Computed values

crystal, space group, system, functional, remark, result, expt.
InGaAl3N5, Cm, "C substituting for N (next to 2 Al, 1 Ga and 1 In), 1 in 15", r2SCAN+rVV10, -, net spin moment of the cell 1 μB; largest spin moment on one atom 0.386 μB, -
ordered InAs₀.₈₇₅Sb₀.₁₂₅, No. 115, "Si_In defect (next to 3 As and 1 Sb), 1 in 16", DFT-LDA, doubtful: it includes the strain energy of another functional's geometry, substitution energy 1.09 eV, -
In₃As₂Sb, No. 36, "Pb_In defect (site 3 of 3), 8.33% Pb", r2SCAN+rVV10, -, computed gap between filled and empty levels 0.000 eV, -
Tl₂GeSe₃, No. 2, "As_Se defect (site 2 of 3), 1 in 18", HSE, -, computed widest gap near the Fermi level 1.354 eV; computed gap between filled and empty levels 0.000 eV, "undoped Tl2GeSe3 (triclinic, P-1): band gap = 1.7 eV"